{"compound": "orthorhombic TaSiP2", "space_group": "Amm2", "method": "PET-OMAD-S (machine-learned potential)", "bulk modulus B [GPa]": 142}
{"compound": "monoclinic InGaAl4P2Bi4", "space_group": "Cm", "method": "PBEsol", "bulk modulus B [GPa]": 51}
{"compound": "orthorhombic Ru2PtNi", "space_group": "Cmmm", "method": "HSE06", "bulk modulus B [GPa]": 301}
{"compound": "Mn4Rh4BiSb3", "space_group": "P-43m", "method": "SevenNet-l3i5 (machine-learned potential)", "bulk modulus B [GPa]": 93}
{"compound": "HfInN2", "space_group": "P4/mmm", "method": "PET-OMAD-S (machine-learned potential)", "bulk modulus B [GPa]": 207}
{"compound": "trigonal HfTiInN", "space_group": "P-3m1", "method": "MACE-MPA-0 (machine-learned potential)", "bulk modulus B [GPa]": 148}
{"compound": "tetragonal HfTa3Ga4Sb4", "space_group": "I4mm", "method": "PBEsol", "bulk modulus B [GPa]": 129}
{"compound": "monoclinic Ta10ZrV", "space_group": "C2/m", "method": "PET-OMat-S (machine-learned potential)", "bulk modulus B [GPa]": 170}
{"compound": "tetragonal Au2SnCuIn2", "space_group": "P-4m2", "method": "HSE06", "bulk modulus B [GPa]": 74}
{"compound": "monoclinic Zn2ZrTiN4", "space_group": "P2/m", "method": "PBEsol", "bulk modulus B [GPa]": 214}
{"compound": "trigonal TiZr2MoN4", "space_group": "P3m1", "method": "PET-OMat-S (machine-learned potential)", "bulk modulus B [GPa]": 249}
{"compound": "Mg2AsP7", "space_group": "P1", "method": "PET-MAD-S 1.6+D3(BJ) (machine-learned potential)", "bulk modulus B [GPa]": 63}